{"formula": "MeOH adsorbed on bare tetragonal W2N(001), of the β-Mo2N type", "case": "coverage 0.68 per nm², intact", "xc": "vdW-DF2", "remark": "the surface is metastable, as it has a lower form", "shortest bond from adsorbate O to surface W [Å]": 2.28}